Calculated properties

* N2O on GaN(0001) with the top Ga atoms 75% NH2- and 25% NH3-covered, molecularly adsorbed at 0.95 per nm²: ωB97M-V//r2SCAN+rVV10 (remark: not checked against measurements; the slab has an unscreened polarization field) binding energy to the surface (negative if bound) -0.22 eV
* gaseous Se(OiPr)2, name: diisopropoxoselenium: binary-encounter-Bethe (BEB) theory on Hartree-Fock orbitals with an ωB97M-V threshold (remark: not checked against measurements) ⟨σ_ion v⟩ for Maxwellian electrons at kT_e = 2 eV 5.5e-16 m³/s, ⟨σ_ion v⟩ for Maxwellian electrons at kT_e = 3 eV 4e-15 m³/s, ⟨σ_ion v⟩ for Maxwellian electrons at kT_e = 5 eV 2.6e-14 m³/s, ⟨σ_ion v⟩ for Maxwellian electrons at kT_e = 10 eV 1.4e-13 m³/s